TiPtSi (F-43m) | DFT (r2SCAN) | C11 251 GPa | C12 144 GPa | C44 100 GPa
CoRh4Ge2 (R-3m) | DFT (r2SCAN) | cobalt 3d occupation number per atom 7.6 | EF-referenced center of mass of the occupied Co 3d partial DOS -2.11 eV | rhodium 4d occupation number per atom 8.4 | EF-referenced center of mass of the occupied Rh 4d partial DOS -2.61 eV | germanium 4s occupation number per atom 1.4 | EF-referenced center of mass of the occupied Ge 4s partial DOS -9.57 eV
BaIrCuGa (R3m) | DFT (r2SCAN) | electronic DOS at the Fermi energy 0.54 per eV per atom
SrCrMnP2 (I-4m2) | DFT (r2SCAN) | C11 139 GPa | C12 15.1 GPa | C13 38.8 GPa | C33 76.5 GPa | C44 29.3 GPa | C66 41.8 GPa